Calculated properties

r2SCAN gives La2CF [R-3m] an electric field gradient V_zz at F of -0.36 ×10²¹ V/m² and a F quadrupolar asymmetry parameter η_Q of 0.00.